Computed values

r²SCAN gives a (100)-oriented surface of Co2PdSi2 (space group P4/mbm) (6.6 Å thick film) a surface energy per unit area of 2.13 J/m2.
r²SCAN predicts that a (11-20)-oriented surface of CdAl4Sb4S (space group R3m) (4.3 Å thick film) has a surface energy per unit area of 0.49 J/m2.
MACE-MPA-0 (machine-learned potential) gives a (11-20)-oriented surface of Na2TaVSe4 (space group P-6m2) (6.9 Å thick film) a surface energy per unit area of 0.52 J/m2.
r²SCAN gives the (110) surface of ZrRhCuIn (space group F-43m) (9.1 Å film) a surface energy per unit area of 1.53 J/m2.
AM05 gives a (100)-oriented surface of Sc3Mo4 (space group I4/mmm) (4.8 Å thick film) (remark: doubtful: it includes the strain energy of another functional's geometry) a surface energy per unit area of 2.33 J/m2.
rigid-ion Morse (force field) predicts that a (010)-oriented surface of zinc metatitanate (space group Cmc21) (6.8 Å thick film) has a surface energy per unit area of 1.36 J/m2.
GGA-PBEsol predicts that a (100)-oriented surface of α-Sr2VO4 (space group I4/mmm) (7.6 Å thick film) (remark: doubtful) has a surface energy per unit area of 1.08 J/m2.
HSE predicts that a (11-20)-oriented surface of IrRhNi2Al4 (space group R-3m) (10.4 Å thick film) (remark: doubtful: it includes the strain energy of another functional's geometry) has a surface energy per unit area of 1.60 J/m2.
HISS predicts that a (100)-oriented surface of La3Cu (space group Imm2) (5.4 Å thick film) (remark: doubtful: it includes the strain energy of another functional's geometry) has a surface energy per unit area of 0.87 J/m2.
PBEsol+SOC predicts that a (001)-oriented surface of plutonium antimonide (space group Fm-3m) (12.3 Å thick film) has a surface energy per unit area of 0.77 J/m2.
r²SCAN+rVV10 gives a (010)-oriented surface of CuPS (space group Pnma) (3.5 Å thick film) a surface energy per unit area of 0.56 J/m2.
r²SCAN+D3(BJ)-ATM+SOC gives a (100)-oriented surface of BaAu2GaAl (space group I-4m2) (8.9 Å thick film) a surface energy per unit area of 1.02 J/m2.